Calculated properties

When CN2Ti2V (I4/mmm) is calculated with r2SCAN meta-GGA, the near-Fermi-level density of states (DOS, window half-width ≈ 0.2 eV) is 0.400 states/eV per atom.
When the (100) face of CoNi5Rh4 (C2/m) (12.8 Å thick layer) is calculated with DFT-LDA, the near-Fermi-level density of states (DOS, window half-width ≈ 0.2 eV) is 1.860 states/eV per atom, the spin polarization near the Fermi level is -19.83 % and the maximum spin magnetic moment on a single atom is 1.590 μB.
When La2PdZn (P21/m) is calculated with r2SCAN meta-GGA, the near-Fermi-level density of states (DOS, window half-width ≈ 0.2 eV) is 0.837 states/eV per atom.
When AlGeTe3 (Cmc21) is calculated with HSE06 hybrid DFT, the near-Fermi-level density of states (DOS, window half-width ≈ 0.2 eV) is 0.346 states/eV per atom.
We ran r2SCAN meta-GGA on the (010) face of Co2Ni3Pt (Amm2) (5.1 Å thick layer) and found that its near-Fermi-level density of states (DOS, window half-width ≈ 0.2 eV) is 0.857 states/eV per atom, its spin polarization near the Fermi level is -67.47 % and its maximum spin magnetic moment on a single atom is 2.224 μB.
When the (110) face of BaCaZn (P4/mmm) (8.2 Å thick layer) is calculated with SOGGA (remark: doubtful), the near-Fermi-level density of states (DOS, window half-width ≈ 0.2 eV) is 1.103 states/eV per atom.
When the (110) face of AlY2Zn (Fm-3m) (7.5 Å thick layer) is calculated with r2SCAN+D3(BJ)-ATM+SOC (remark: doubtful), the near-Fermi-level density of states (DOS, window half-width ≈ 0.2 eV) is 0.676 states/eV per atom.
When platinum ditelluride (P63mc) is calculated with r2SCAN+D3(BJ), the near-Fermi-level density of states (DOS, window half-width ≈ 0.2 eV) is 0.311 states/eV per atom.
When Sc8Te (P-62m) is calculated with r2SCAN meta-GGA, the near-Fermi-level density of states (DOS, window half-width ≈ 0.2 eV) is 0.983 states/eV per atom.
We ran BEEF-vdW on the (100) surface of Y4ZnGa3 (Imm2) (7.9 Å film) and found that its near-Fermi-level density of states (DOS, window half-width ≈ 0.2 eV) is 0.896 states/eV per atom.
When the (10-10) surface of Pt2PdSn6 (P-3m1) (3.9 Å film) is calculated with HSE06 hybrid DFT, the near-Fermi-level density of states (DOS, window half-width ≈ 0.2 eV) is 0.329 states/eV per atom.
We ran r2SCAN meta-GGA on the (10-10) face of Al3Ca2Cu (P63/mmc) (9.7 Å thick layer) and found that its near-Fermi-level density of states (DOS, window half-width ≈ 0.2 eV) is 0.468 states/eV per atom.